Simulation summary

With HSE06, we obtain for a Mg-for-B substitution complexed with a N vacancy in cubic boron nitride (BN) (F4̄3m) (+1 charge state, S = 1/2, near-C3v symmetry) a net spin on all the B atoms of 0.59 electrons, a net spin on all the Mg atoms of 0.17 electrons and a net spin on all the N atoms of 0.24 electrons.

Calculations on Ge on Ga's site next to Mn on Ga's site in wurtzite GaN (P63mc) (net spin 4 μB at charge +1 and 5 μB at charge 0) with r2SCAN + one-dimensional multiphonon theory with HSE06 coupling (remark: from an extrapolated curve; such values missed their lab check badly, and real capture can be far faster) yield a direct multiphonon capture cross-section at 300 K (hole capture at charge 0) of 7.9e-17 cm².